Q: What does MACE-MPA-0 (machine-learned potential) give for SnMgS2 in P4/mmm (at the lattice parameters of MgSnSe2)?
A: The incompressibility is 34 GPa.

Q: What does PBEsol give for VNbTi2N4 in R3m (-1.5% equibiaxial strain in (10-10))?
A: The mean atomic volume is 9.2 A^3/atom.

Task: estimate the PBEsol result for ordered Cd0.2Zn0.8O in Cm (+1.6% equibiaxial strain in (001)) (remark: doubtful: the gap is so narrow that the bands may be inverted).
Answer: CBM effective mass 0.06 m_0

Q: What does MACE-MPA-0 (machine-learned potential) give for gold dioxide (AuO2) in P42/mnm (remark: doubtful: it includes the strain energy of another functional's geometry)?
A: The formation enthalpy is -0.02 eV per atom.

Task: estimate the PBEsol result for ordered Sn0.2Si0.8C in P3m1 (under biaxial strain of +1.5% in the (0001) plane, other dimensions fixed).
Answer: CBM effective mass 0.33 m_0

Q: What does SevenNet-0 (machine-learned potential) give for TiSnPb2O6 in I4mm?
A: The formation enthalpy is -1.87 eV per atom.

Task: estimate the LDA result for HfZrNb4N6 in C2/m.
Answer: mean density of states in a window of roughly ±0.4 eV centred on EF 0.346 states/eV per atom

Task: estimate the PW91 result for PdCo2Fe in P4mm.
Answer: total magnetic moment per atom 1.66 μB/atom

Q: What does optB88-vdW give for platinum monoboride (PtB) in P63/mmc (at the lattice parameters of LiB)?
A: The theoretical band gap is 0.00 eV.

Q: What does r2SCAN give for PdPtSi2 in P21/m (-3% equibiaxial strain in (010))?
A: The mean atomic volume is 14.5 A^3/atom.

Task: estimate the r2SCAN result for PdPt3GeSi3 in Pm.
Answer: formation enthalpy -0.61 eV per atom

Q: What does PBE give for HfZrSi2O8 in I-4?
A: The mean atomic volume is 10.0 A^3/atom.